Zn2SnS4 in I-42m by r2SCAN -> formation energy -0.73 eV/atom
Mg(IO$_{3}$)$_{2}$ in P2$_{1}$, no. 4 by r²SCAN+U -> formation energy -1.08 eV/atom
AgMg$_{2}$InSe$_{4}$ in Cm, no. 8 by r²SCAN+rVV10 -> formation energy -0.95 eV/atom
TbFe6Ge6 in Cmcm by r2SCAN -> formation energy -0.21 eV/atom
HfGeVO6 in P2/c by r²SCAN+U -> formation energy -2.74 eV/atom
tetragonal Mg$_{2}$CoH$_{5}$ by r²SCAN+rVV10 -> formation energy -0.31 eV/atom; vs measured: formation enthalpy -215 kJ/mol
LiScW2O8 in C2/c by r²SCAN+rVV10 -> formation energy -2.75 eV/atom
RuBe$_{2}$ in P6$_{3}$/mmc, no. 194 by r2SCAN -> formation energy -0.34 eV/atom